{"formula": "Re2GaC", "sg": "P-6m2", "xc": "r2SCAN", "ΔH_f [eV per atom]": 0.17}
{"formula": "Hg3Zn3S2Se4", "sg": "P3m1", "xc": "LDA", "V/N [Å3/atom]": 23.6}